Simulation summary

bare rutile TiO2(110), reaction Ti* + 2 In(CH3)3(g) → [2 In in Ti's place, with 2 CH3 adsorbed]* + Ti(CH3)4(g) at a top Ti atom (originally bonded to 5 O), 1.15 nm² cell; HSE06-D3(BJ)//r²SCAN+rVV10 (remark: not checked against measurements; a state may be metastable; sensitive to the slab's thickness; the new atom lies far from the old one's site); reaction energy of the conversion 1.33 eV
unpassivated Cr₂O₃(011̄2) surface, reaction Cr* + TiF4(g) → [1 Ti in Cr's place, with 1 F adsorbed]* + CrF3(g) at a top Cr atom (originally bonded to 5 O), 1.32 nm² cell; RPBE//r²SCAN+rVV10 (remark: not checked against measurements); reaction energy of the conversion 0.93 eV